[HSE06] PtPd2Au (C2/m), (11-20) surface, 8.3 Å film: density of states N(E) averaged over approximately E_F ± 0.2 eV = 0.760 states/eV per atom
[TM] Pt (Fm-3m), (111) surface, 9.0 Å film: density of states N(E) averaged over approximately E_F ± 0.2 eV = 1.850 states/eV per atom
[vdW-DF2] monoclinic Pd5Se4 (P21/c, monoclinic), (010)-oriented surface, film thickness 9.2 Å: density of states N(E) averaged over approximately E_F ± 0.2 eV = 0.592 states/eV per atom
[HSE12] LaRhSn2 (Cmcm), (001) surface, 6.9 Å film: density of states N(E) averaged over approximately E_F ± 0.2 eV = 0.449 states/eV per atom
[HSE06] orthorhombic Ni2Nb2GeSi (Pmc21, orthorhombic), (010)-oriented surface, film thickness 21.3 Å: density of states N(E) averaged over approximately E_F ± 0.2 eV = 0.490 states/eV per atom
[PBEsol+SOC] KSmS2 (R-3m): density of states N(E) averaged over approximately E_F ± 0.2 eV = 1.952 states/eV per atom, maximum local spin moment = 5.099 Bohr magnetons, maximum on-site orbital magnetic moment (absolute value) = 2.006 Bohr magnetons
[HSE06] hexagonal Zr2SbP (P63/mmc, hexagonal), (11-20)-oriented surface, film thickness 9.5 Å: density of states N(E) averaged over approximately E_F ± 0.2 eV = 0.327 states/eV per atom
[LDA] TiV2Mo (Fm-3m), (110) surface, 6.5 Å film: density of states N(E) averaged over approximately E_F ± 0.2 eV = 1.623 states/eV per atom
[vdW-DF-C09] half-Heusler NiTiSb, (110)-oriented surface, film thickness 12.5 Å: density of states N(E) averaged over approximately E_F ± 0.2 eV = 0.729 states/eV per atom
[HSE06] cubic AlCo2Ru (Fm-3m, cubic), (110)-oriented surface, film thickness 6.1 Å: density of states N(E) averaged over approximately E_F ± 0.2 eV = 0.440 states/eV per atom, electron spin polarization in an energy window around E_F = -31.34 %, maximum local spin moment = 2.013 Bohr magnetons
[r2SCAN] tetragonal CoRu3Sc4 (I4/mmm, tetragonal), (100)-oriented surface, film thickness 6.7 Å: density of states N(E) averaged over approximately E_F ± 0.2 eV = 0.720 states/eV per atom, electron spin polarization in an energy window around E_F = -9.08 %, maximum local spin moment = 1.585 Bohr magnetons
[HSE06] tetragonal Zr2Ge (I4/mmm, tetragonal), (100)-oriented surface, film thickness 5.8 Å: density of states N(E) averaged over approximately E_F ± 0.2 eV = 0.780 states/eV per atom
[r²SCAN+D3(BJ)-ATM] Hf6CuTe2 (P-62m), (10-10) surface, 13.0 Å film: density of states N(E) averaged over approximately E_F ± 0.2 eV = 0.941 states/eV per atom
[HSE06] MgAg2Cu (I4/mmm), (100) surface, 10.0 Å film: density of states N(E) averaged over approximately E_F ± 0.2 eV = 0.292 states/eV per atom
[HISS] tetragonal AuCo8 (I4/mmm, tetragonal), (001)-oriented surface, film thickness 3.5 Å (remark: doubtful: the cells may be in different spin or electronic states, so their differences needn't come from the stated change): density of states N(E) averaged over approximately E_F ± 0.2 eV = 0.234 states/eV per atom, electron spin polarization in an energy window around E_F = 30.09 %, maximum local spin moment = 2.216 Bohr magnetons
[vdW-DF3-opt1] YScPd2 (Fm-3m): density of states N(E) averaged over approximately E_F ± 0.2 eV = 0.672 states/eV per atom, Fermi velocity averaged over the Fermi surface = 5.952 10⁵ m/s